Computed values

SrEuH₂I₂ in P4mm, europium-151 Mössbauer spectra
functional: r2SCAN+rVV10
Eu IS vs. EuF₃: -12.9 mm/s
eQV_zz(Eu): 10.78 mm/s
Vzz(Eu): 8.58 ×10²¹ V/m²
asymmetry parameter η of the Eu EFG tensor: 0.00

CeEu₃O₆ in R3̄, europium-151 Mössbauer spectra
functional: r²SCAN
Eu IS vs. EuF₃: -2.6 mm/s

EuAg₅In in Pnma, europium-151 Mössbauer spectra
functional: r²SCAN
Eu IS vs. EuF₃: -10.0 mm/s
eQV_zz(Eu): 1.86 mm/s
Vzz(Eu): 1.48 ×10²¹ V/m²
asymmetry parameter η of the Eu EFG tensor: 0.11

LiEuBS3 in Pnma, 151Eu Mössbauer spectrum
functional: r²SCAN
Eu IS vs. EuF₃: -12.3 mm/s
eQV_zz(Eu): -4.30 mm/s
Vzz(Eu): -3.43 ×10²¹ V/m²
asymmetry parameter η of the Eu EFG tensor: 0.54

EuBrCl in Pnma, europium-151 Mössbauer spectra
functional: r2SCAN+rVV10
Eu IS vs. EuF₃: -14.5 mm/s
eQV_zz(Eu): -7.02 mm/s
Vzz(Eu): -5.58 ×10²¹ V/m²
asymmetry parameter η of the Eu EFG tensor: 0.85

Na3EuF6 in R-3, 151Eu Mössbauer spectrum
functional: r²SCAN
Eu IS vs. EuF₃: 2.0 mm/s

EuPdAl4Si2 in P4/mmm, 151Eu Mössbauer spectrum
functional: r²SCAN
Eu IS vs. EuF₃: -10.2 mm/s
eQV_zz(Eu): 5.65 mm/s
Vzz(Eu): 4.49 ×10²¹ V/m²
asymmetry parameter η of the Eu EFG tensor: 0.00

Ra₂EuWO₆ in Fm3̄m, europium-151 Mössbauer spectra
functional: r²SCAN
Eu IS vs. EuF₃: -7.3 mm/s

BaEuCd₄ in P6/mmm, europium-151 Mössbauer spectra
functional: r²SCAN
Eu IS vs. EuF₃: -8.4 mm/s
eQV_zz(Eu): 11.63 mm/s
Vzz(Eu): 9.26 ×10²¹ V/m²
asymmetry parameter η of the Eu EFG tensor: 0.00

EuNb₈O₁₄ in Pbam, europium-151 Mössbauer spectra
functional: r²SCAN
Eu IS vs. EuF₃: -13.6 mm/s
eQV_zz(Eu): -14.63 mm/s
Vzz(Eu): -11.6 ×10²¹ V/m²
asymmetry parameter η of the Eu EFG tensor: 0.26

C9H13EuN4O9 in P-1, 151Eu Mössbauer spectrum
functional: r2SCAN+rVV10
Eu IS vs. EuF₃: 0.4 mm/s

EuAu2Ge2 in I4/mmm, 151Eu Mössbauer spectrum
functional: r²SCAN
Eu IS vs. EuF₃: -10.9 mm/s
eQV_zz(Eu): -1.36 mm/s
Vzz(Eu): -1.08 ×10²¹ V/m²
asymmetry parameter η of the Eu EFG tensor: 0.19

Eu₂Pt₃Si₅ in Ibam, europium-151 Mössbauer spectra
functional: r²SCAN
Eu IS vs. EuF₃: -8.2 mm/s
eQV_zz(Eu): 7.55 mm/s
Vzz(Eu): 6.01 ×10²¹ V/m²
asymmetry parameter η of the Eu EFG tensor: 0.97

KEuGeS4 in P21, 151Eu Mössbauer spectrum
functional: r2SCAN+rVV10
Eu IS vs. EuF₃: -3.2 mm/s

EuMg₅Bi₂Sb₂ in P3̄m1, europium-151 Mössbauer spectra
functional: r2SCAN+rVV10
Eu IS vs. EuF₃: -11.9 mm/s
eQV_zz(Eu): -0.14 mm/s
Vzz(Eu): -0.113 ×10²¹ V/m²
asymmetry parameter η of the Eu EFG tensor: 0.00

Ba2EuCl7 in P21/c, 151Eu Mössbauer spectrum
functional: r2SCAN+rVV10
Eu IS vs. EuF₃: -0.6 mm/s